Calculated properties

When Au₃TaSeS₃ in R3m is calculated with PET-OMat-S (machine-learned potential), the compression modulus is 31 GPa.

When CdSb₂ in P-3m1 is calculated with PBEsol, the compression modulus is 51 GPa.

We ran MACE-MPA-0 (machine-learned potential) on Cu4PdO8 in F-43m and found that its compression modulus is 118 GPa.

When Ga5AlN3Sb3 in Cm is calculated with PBEsol, the compression modulus is 91 GPa.

We ran PBEsol on Nb₃Se₁₂I in P4/mnc and found that its compression modulus is 22 GPa.

When Ni₅In₃Sn₂ in Cmcm is calculated with PET-OMat-S (machine-learned potential), the compression modulus is 113 GPa.

When Rh₂CoSe₆ in C2/m is calculated with r2SCAN, the compression modulus is 103 GPa.

We ran PBEsol on YCuSTe in P2₁/c and found that its compression modulus is 74 GPa.

When La₄Po₃Te in Pm-3m is calculated with rev-vdW-DF2, the compression modulus is 54 GPa.

We ran PBEsol on HfZrIr₃W in R3m and found that its compression modulus is 263 GPa.

We ran SevenNet-l3i5 (machine-learned potential) on La4SeS3O4 in Cm and found that its compression modulus is 83 GPa.

When MnSn4Te5 in I4 is calculated with PET-OMat-S (machine-learned potential) (remark: not the ground state), the compression modulus is 33 GPa.

When LuAu₃ in Pmmn is calculated with PBEsol, the compression modulus is 135 GPa.

We ran PBEsol on Y₂Rh₂Zn in Immm and found that its compression modulus is 116 GPa.

When ZrPtS₃Te in P3m1 is calculated with rVV10, the compression modulus is 40 GPa.

When La₄SbN₂ in Cmcm is calculated with r2SCAN, the compression modulus is 75 GPa.